formula; space group; system; method; density of states N(E) averaged over approximately EF ± 0.4 eV [states/eV per atom]
Ta2NbW4; Cm; neutral niobium-on-tantalum antisite (Nb_Ta) (14-fold site), 28-atom supercell; DFT-r2SCAN; 0.638
Ti4AgC3; P63/mmc; -; MGGAC; 0.422